BaRu(SO4)2 (P-3) / DFT-HSE06 / net magnetization 0.00 Bohr magnetons per atom